{"formula": "Mg3(TeO3)2Cl2", "sg": "C2/m", "xc": "HSE", "calculated VBM–CBM gap [eV]": 4.81}
{"formula": "KCeCuTe₄", "sg": "P4/nmm, tetragonal", "xc": "HSE", "calculated VBM–CBM gap [eV]": 0.00}